Computed values

[r2SCAN+rVV10] Y6SnSe5 (C2/m): imaginary part of the interband dielectric function at 0.5 eV = 32, imaginary part of the interband dielectric function at 0.75 eV = 8.9, imaginary part of the interband dielectric function at 1 eV = 3.7, imaginary part of the interband dielectric function at 1.25 eV = 2.4, imaginary part of the interband dielectric function at 1.5 eV = 2.1, imaginary part of the interband dielectric function at 2 eV = 4.5
[r²SCAN] Sc2Zn5Ga (Cmcm): average volume per atom = 16.8 Å³/atom